Simulation summary

Formula & Symmetry & Case & Theory & Remark & Result \\
\hline
interstitial F at the coincidence interface of tetragonal MoSi2(110) with Ti(0001) & - & one solute atom per 0.71 nm², matched at 4:9 surface cells, rotated by 0.1°, Ti strained by 2.8% and 2.5% & r2SCAN & this method missed its lab check; an idealized interface, with no sites tried inside the Ti; the conductor would break within itself first & effect of solute on work of separation, per solute atom, Rice-Wang (positive = cohesion-enhancing, negative = embrittling), MoSi$_2$-side fracture surface carrying the solute -0.32 eV; change in interfacial work of separation ΔW$_{sep}$ per area, solute on the MoSi$_2$ side after fracture -0.07 J m-2 \\
OH⁻-induced Si–Si cleavage of SiH(OH)$_2$-SiH$_3$ in water (cluster model for Si) & - & associative attack at 1 molar etchant, with 3 more water molecules included explicitly & DLPNO-CCSD(T)/CBS//B3LYP-D4 plus ωB97M-V/SMD solvation & this method missed its lab check & product-complex free energy at 25 °C, referenced to the free reactants -123.3 kJ/mol \\
aqueous reaction between the HF$_2$⁻ anion and SiHF$_2$-H that breaks the Si–H bond & - & associative attack at 1 molar etchant, with 3 more water molecules included explicitly & ωB97M-V/SMD//B3LYP-D4 & this method missed its lab check; no saddle was found, so a constrained structure stands in for it & electronic energy ΔE of the first TS (formation of the silicon-fluorine bond) with the isolated reactants as zero -18.1 kJ/mol \\
Ta & Im-3m & Ti migration by the vacancy mechanism, on Ta's site, paired with a vacancy of Ta & optB86b-vdW on r2SCAN geometries & the same calculation in r2SCAN missed its lab check on differences between solutes & diffusion activation energy at the equilibrium vacancy concentration 3.84 eV; extrinsic diffusion activation energy (fixed vacancy concentration) 0.65 eV \\
aqueous cleavage of the In-O bond of In(OH)2(H2O)-OGa(OH)2(H2O) (a cluster model of an oxide of In, Ga, Zn or Sn, such as IGZO or ITO) by F⁻ & - & with 3 extra explicit water molecules and 1 M etchant, route where the new group first attaches to the metal & ωB97M-V/C-PCM//B3LYP-D4 & this method missed its lab check; includes the metal's uptake of water; the metal may hold too few waters; forms with a further bridge, which can be much lower, were left out & Gibbs free energy of association of the separated reactants into the reactant complex at 25 °C -47.1 kJ/mol; ΔG‡(TS1) vs. separated reactants (In–F formation, 25 °C) -20.2 kJ/mol; Gibbs energy with respect to the infinitely separated reactants of the intermediate with the bond intact and a new group other than water coordinated to the metal at 25 °C -74.8 kJ/mol; Gibbs energy at 25 °C of the second transition state, where the indium–oxygen bond breaks, referenced to infinitely separated reactants -40.8 kJ/mol; product-complex free energy at 25 °C, referenced to the free reactants -40.7 kJ/mol \\
the aqueous cleavage of the Ti-O bond of Ti(OH)3-OTi(OH)3 (a cluster model of TiO2) by HF2⁻ with NH4⁺ & - & 3 further explicit waters, etchant at 1 mol/L, its parts already together, a path on which the metal first binds the new group & LC-ωPBE-D3(BJ)/SMD//B3LYP-D4 & this method missed its lab check; includes the metal's uptake of water; the metal may hold too few waters; forms with a further bridge, which can be much lower, were left out & Gibbs free energy of association of the separated reactants into the reactant complex at 25 °C 12.6 kJ/mol; ΔG‡(TS1) vs. separated reactants (Ti–F formation, 25 °C) 24.8 kJ/mol; relative free energy ΔG of IM1 at 25 °C (bond still intact, new ligand other than water at the metal centre, separated reactants taken as zero) -18.4 kJ/mol; ΔG of TS2 vs. separated reactants (Ti–F formation, 25 °C) -4.3 kJ/mol; Gibbs free energy of the second intermediate (bond intact, new non-water ligand on the metal) relative to the separated reactants at 25 °C -56.1 kJ/mol; ΔG(TS3, Ti–O cleavage) vs. separated reactants at 25 °C -1.7 kJ/mol \\
hydroxylated ($\bar{1}$11) surface of monoclinic HfO$_2$ with 2.3 terminal OH/nm² and 2.3 bridging OH/nm² & - & band of the bend of OH bonded to two Hf (the lower in wavenumber of 2 such; 2 modes per cell) at the reacting site before the step OH* + EtSH → SEt* + H2O, in-plane cell area of 1.3 nm² & rev-vdW-DF2 & not checked against measurements & IR intensity per cell with the field normal to the surface 49 km/mol \\
reaction Mo((CH3)3CN)2(N(CH3)2)2* → Mo((CH3)3CN)2(N(CH3)2)* + N(CH3)2* on Si-terminated tetragonal MoSi2(112) precovered with 15.7 Si per nm² & - & in-plane cell area 1.65 nm² & harmonic transition-state theory on rev-vdW-DF2 & this method missed its lab check on clean surfaces' barriers; the surface itself rearranges; the layer rearranges into a lower form than its reference; the search may have missed a lower arrangement of the layer; the layer is metastable; may be too fast, as any rise to the separated fragments isn't counted & log10 of the forward rate constant in s⁻¹ at 200 °C 9.5; log10 of the forward rate constant in s⁻¹ at 300 °C 10.0; log10 of the forward rate constant in s⁻¹ at 400 °C 10.4; log10 of the reaction probability per incident gas molecule at 300 °C 0.0 \\
ZnSe & - & Ta$_{\mathrm{i}}$ & DD-RSH-CAM & a lower state may be missing; a further charge may be stable; this method missed its lab check & highest stable defect charge state 3 e; lowest stable charge state 0.00 e \\
C14 Laves phase Mg$_2$Cu$_3$Si & - & - & PBEsol & not checked against measurements & square of the intraband plasma energy along the a axis 20.7 eV²; square of the intraband plasma energy along the c axis 45.0 eV² \\
the gas-phase dissociative electron attachment e⁻ + Co(CO)2(NO) → Co(CO)(NO)⁻ + CO & - & - & CCSD(T)//ωB97X-D3(BJ) & not checked against measurements; some of this molecule's thresholds have a large triples correction & thermochemical onset at 0 K 0.08 eV \\
gas-phase dissociative electron attachment e⁻ + Mo(NMe2) → Mo⁻ + NMe2 & - & - & r2SCAN-D4//ωB97X-D3(BJ) & not checked against measurements & thermochemical onset at 0 K 1.74 eV \\
the Al adatom on Lu-terminated C15 Al2Lu(100) & - & ideal cut, lowest-energy termination & PBEsol + transition-state theory with r2SCAN vibrations & the same calculation in r2SCAN missed its lab check on pure metals' adatoms; this ideal face wouldn't be stable in equilibrium & log₁₀ defect diffusivity (cm²/s) at 300 °C along the slower of two perpendicular in-plane axes -10.0; log10 of the surface mass-transport diffusivity δD (cm³/s) at 100 °C along the slower of two perpendicular surface axes of the stoichiometric crystal -25.3; log10 of the surface mass-transport diffusivity δD (cm³/s) at 300 °C along the slower of two perpendicular surface axes of the stoichiometric crystal -19.7; log10 of the surface mass-transport diffusivity δD (cm³/s) at 400 °C along the slower of two perpendicular surface axes of the stoichiometric crystal -18.1 \\
β-Si$_3$N$_4$ & - & Ti$_{\mathrm{Si}}$, charge -2, spin 1, about Cs symmetry, nucleus: Ti with 5 N at 1.96 to 2.67 Å, part of the defect and with the most spin & r2SCAN on HSE06 geometries & transition-metal guests' couplings missed their lab check; much of the isotropic part may be the PAW potential's error; the orbital term is left out, and may be large; in a test radical the isotropic part was over 25% off the all-electron value & isotropic hyperfine parameter a for ⁴⁷Ti 15.2 MHz \\
MoO(OH)I$_2$ adsorbed on the Mo (111) facet & - & - & r2SCAN+rVV10//rev-vdW-DF2 & the same calculation in rev-vdW-DF2 missed its lab check & E$_{form}$ using solid Mo and HI, H$_2$O and H$_2$ gases as references -8.46 eV \\
Si–N bond cleavage by aqueous OH⁻ in the silicon nitride cluster model Si(NH$_2$)$_2$F-NHSiH$_3$ & - & no further explicit waters, etchant at 1 mol/L, associative path & ωB97M-V/SMD//B3LYP-D4 & this method missed its lab check; the change with temperature is unreliable; with so few waters the separated reactants lie too high, so the etchant seems too reactive; ωB97M-V's Si-N barriers are far below those from measured etch rates & Gibbs energy of activation at 80 °C taken as the largest increase from the reactants or any preceding minimum 73.3 kJ/mol; lg(k/s⁻¹) per bond from Eyring theory at 80 °C and c(etchant) = 1 mol/L 2.0 \\
BaGa4 & I4/mmm & r2SCAN structure & PBEsol + Boltzmann transport with a constant mean free path & not checked against measurements & three-axis-averaged transverse orbital Δρ/ρ(0) at Bℓ = 100 T nm (ℓ the mean free path) 4.6 %; three-axis-averaged transverse orbital Δρ/ρ(0) at Bℓ = 1000 T nm (ℓ the mean free path) 75 %; ordinary (orbital) longitudinal magnetoresistance averaged over three axes at a field–mean-free-path product of 100 T nm 2.6 %; ordinary (orbital) longitudinal magnetoresistance averaged over three axes at a field–mean-free-path product of 1000 T nm 31 % \\
a 4-layer stack of WSe2 in AbA BcB AbA BcB stacking & - & sites lettered from the bottom, anions in capitals, doped by two symmetric gates, carriers at 300 K, atoms held fixed, steps are vacuum above minus below, each extrapolated to the plane midway between the outermost atoms & r2SCAN+rVV10 & this method missed its lab check & electrostatic potential difference across the stack at an electron concentration of 3×10¹³ cm⁻² -21.0 mV \\
(111) face of Si with one Si–H bond per top-layer atom & - & ordered monolayer of the alkene C8H8 (Si-H* + R-CH=CH2 → Si-CH2CH2R*, R = phenyl), surface density 3.13 molecules per nm², 2 in each cell & rev-vdW-DF2 & this kind of calculation missed its lab check & molecular layer thickness, taken as the vertical distance from the uncoated surface's top atom to the layer's top atom, H not counted 6.9 Å \\
the gas-phase reaction SiH3(OMe) → SiH2 + MeOH & - & - & r2SCAN-D4//PBE0-D3(BJ) & not checked against measurements & reaction enthalpy ΔH$_r$ at T = 298 K 331.2 kJ/mol \\
α-quartz SiO$_2$ & - & zirconium interstitial migration, path: the lowest for long-range travel along one line, charge +2 & HSE06 & not checked against measurements & migration barrier 0.38 eV; volume of migration, defined as +∂E$_m$/∂p 9.5 Å3 \\
W-substituted InGaZnO$_4$ (R3m, 11.1% of the Zn sublattice, 1.4×10²¹ cm⁻³) & - & layered Ga/Zn ordering, periodically repeated neutral impurities of C$_s$ symmetry, r2SCAN lattice of the pure host crystal, spin-orbit coupling not included & TASK on r2SCAN geometries & not checked against measurements & root-mean-square matrix element for electron scattering by dopants, multiplied by the cell volume, at wavevector transfer 0.73 Å⁻¹ and 1.51 eV from the band edge 16 eV Å³ \\
amorphous oxide with a metal composition of In:Ga:Zn = 3:2:1 & - & O atom (bonded to 2 In, 1 Ga and 1 Zn at 1.86 to 2.23 Å), undefected host, quenched structure no. 1 & r2SCAN & such values missed their lab check; a learned potential made the glass & electric quadrupole coupling constant C_Q of the O-17 nucleus -1.46 MHz; EFG asymmetry parameter η 0.87 \\
clean W(110) & - & reaction MoF6 → MoF5* + F* (dissociative adsorption), A = 1.13 nm² per surface cell & r2SCAN+rVV10 & not checked against measurements & ΔE$_{rxn}$ from the separated reactants to the product, at the most favourable site found -5.34 eV \\